{"formula": "GaS2Se2V", "sg": "Pm", "case": "+3.6% [001]/[010] shear strain", "xc": "PBE+D3(BJ)", "density of states within about 0.2 eV of the Fermi level [states/eV per atom]": 0.486, "spin polarisation near the Fermi level [%]": 19.33, "largest spin moment on one atom [μB]": 0.345, "energy relative to the unstrained cell [meV/atom]": 2.662, "shear stress [GPa]": 1.185}
{"formula": "Ba2HfO4", "sg": "I4/mmm", "xc": "PBE", "density [g/cm³]": 7.245, "mean distance to the nearest neighbour [Å]": 2.258, "lattice constant a [Å]": 4.189, "lattice constant c [Å]": 13.51, "mean distance from the O site to its first shell of neighbours [Å]": 2.101}